We ran r²SCAN+rVV10 on the CaF2-type NiSi2(111)/pyrochlore Bi2Ru2O7(111) interface and found that its work of separation is 3.46 J/m² and its shortest distance across is 1.67 Å.

We ran r²SCAN+rVV10 on Al2BiSb (I-42d) and found that its bulk modulus is 52 GPa.